First-principles data

harmonic transition-state theory on RPBE//rev-vdW-DF2 predicts that the reaction Ru(C2H5)Cp(CO)2* → RuCp(CO)2* + C2H5* on Ru(0001) precovered with 10.1 O per nm² (1.59 nm² cell) (remark: any barrier to entering the layer is left out; may be too fast, as any rise to the separated fragments isn't counted) has a log10 of the reactive sticking coefficient at 300 °C, neglecting site blocking by the layer of -22.4. harmonic transition-state theory on r2SCAN+rVV10//rev-vdW-DF2 predicts that the reaction MoCp(CO)2(NO)* → Mo(cyclo[CCHCHCHCH])(CO)2(NO)* + H* on Mo(110) precovered with 11.4 H per nm² (cell cross-section 1.75 nm^2) (remark: the same calculation in rev-vdW-DF2 missed its lab check on clean surfaces' barriers; the barrier may be too high, as the path starts above the reactants' lowest state; may be too fast, as any rise to the separated fragments isn't counted) has a log10 of the reactive sticking coefficient at 300 °C, neglecting site blocking by the layer of 0.0. harmonic transition-state theory on RPBE//rev-vdW-DF2 gives the reaction O2* → 2 O* on Ir(111) precovered with 1.2 (EtCp) per nm² (1.61 nm² cell) (remark: any barrier to entering the layer is left out) a log10 of the reactive sticking coefficient at 300 °C, neglecting site blocking by the layer of 0.0. harmonic transition-state theory on r2SCAN+rVV10//rev-vdW-DF2 predicts that the reaction Rh(cod)(Cp)* → Rh(cyclo[CH2CH2CHCHCH2CHCHCH])(Cp)* + H* on Rh(111) precovered with 10.2 H per nm² (1.57 nm² cell, cod: 1,5-cyclooctadiene) (remark: the same calculation in rev-vdW-DF2 missed its lab check on clean surfaces' barriers; any barrier to entering the layer is left out; the slab's lower magnetic state isn't used; may be too fast, as any rise to the separated fragments isn't counted) has a log10 of the reactive sticking coefficient at 300 °C, neglecting site blocking by the layer of 0.0. harmonic transition-state theory on r2SCAN+rVV10//rev-vdW-DF2 predicts that the surface reaction SiF₃CH₃(a) → SiF₂CH₃(a) + F(a) on the Si termination of tetragonal MoSi₂(112) in the presence of 14.5 preadsorbed F atoms per nm² (cell cross-section 1.24 nm^2) (remark: the same calculation in rev-vdW-DF2 missed its lab check on clean surfaces' barriers; the layer has a lower arrangement that the search missed; the surface itself rearranges; counts from the reactant's rearranged layer; the top may be too high, as its layer is in a higher form than the reactant's; may include a further rebuilding of the surface) has a log10 of the reactive sticking coefficient at 300 °C, neglecting site blocking by the layer of -22.5. harmonic transition-state theory on RPBE//rev-vdW-DF2 predicts that the reaction Cu(hfac)2* → Cu(hfac)* + hfac* on Al-terminated θ-CuAl2(001) precovered with 1.1 hfac per nm² (1.83 nm² cell, hfac: hexafluoroacetylacetonate) (remark: the layer rearranges into a higher form than its reference, and a lower one may exist; only an estimate, as no saddle converged; may be too fast, as any rise to the separated fragments isn't counted) has a log10 of the reactive sticking coefficient at 300 °C, neglecting site blocking by the layer of 0.0.